First-principles data

HSE06-D3//r2SCAN+rVV10 gives AlMe2Cl adsorbed on amorphous SiO2 with 4.1 OH per nm² (coverage 0.69 per nm², intact) (remark: the same calculation in r2SCAN+rVV10 missed its lab check; one small patch, and a learned potential made the glass; counts from the monomer, though the vapour can be largely dimers; the surface is metastable, as it has a lower form) an adsorption energy (negative if bound) of -1.54 eV.